DFT results

At the r2SCAN meta-GGA level, the F(off-centre, vacant Mo site)–S(Mo site) pair in molybdenum (space group Im-3m, #229) (108-site supercell, 2.60 Å apart, on lattice sites 3.15 Å apart, sharing no host neighbours, F beside 4 Mo) shows a shortest S-Mo distance of 2.39 Å and a displacement of S off the lattice site of 0.77 Å.